First-principles data

* Mn2NiPd5 in I4/mmm: DFT-r2SCAN ε2^inter(0.5 eV) 35, ε2^inter(0.75 eV) 31, ε2^inter(1 eV) 24, ε2^inter(1.25 eV) 22, ε2^inter(1.5 eV) 21, ε2^inter(2 eV) 21
* VW in P4/nmm: DFT-r2SCAN ε2^inter(3 eV) 21, ε2^inter(5 eV) 17
* Ag2AuBi in Cmcm: DFT-r2SCAN ε2^inter(3 eV) 11, ε2^inter(5 eV) 4.6
* La2NiAg in P2_1/m: DFT-r2SCAN ε2^inter(3 eV) 9.9, ε2^inter(5 eV) 5.0
* Ca2Zn2In3 in Cmcm: DFT-r2SCAN ε2^inter(3 eV) 10, ε2^inter(5 eV) 4.9
* PdSn in P6_3/mmc: DFT-r2SCAN ε2^inter(3 eV) 8.8, ε2^inter(5 eV) 6.3
* SrZn2GaSn in I4mm: DFT-r2SCAN ε2^inter(3 eV) 18, ε2^inter(5 eV) 4.9
* Y3Ni2B2N3 in I4/mmm: DFT-r2SCAN ε2^inter(3 eV) 7.8, ε2^inter(5 eV) 4.7
* C40 vanadium disilicide: DFT-r2SCAN ε2^inter(0.5 eV) 29, ε2^inter(0.75 eV) 16, ε2^inter(1 eV) 14, ε2^inter(1.25 eV) 13, ε2^inter(1.5 eV) 19, ε2^inter(2 eV) 23
* Mg2In in Pnma: DFT-r2SCAN ε2^inter(0.5 eV) 134, ε2^inter(0.75 eV) 86, ε2^inter(1 eV) 63, ε2^inter(1.25 eV) 64, ε2^inter(1.5 eV) 43, ε2^inter(2 eV) 17
* MgRh6In5 in Cmmm: DFT-r2SCAN ε2^inter(0.5 eV) 17, ε2^inter(0.75 eV) 24, ε2^inter(1 eV) 24, ε2^inter(1.25 eV) 22, ε2^inter(1.5 eV) 19, ε2^inter(2 eV) 18
* Dy4Ni2InGe4 in C2/m: DFT-r2SCAN ε2^inter(3 eV) 15, ε2^inter(5 eV) 9.2